formula, space group, case, method, average volume per atom [Å³ per atom]
Ge2 O8 Ti1 Zr1, No. 3, -1.5% biaxial strain in the (001) plane, DFT (PBE), 12
Ag3 Cu1 In8, No. 21, -, DFT (PBE), 23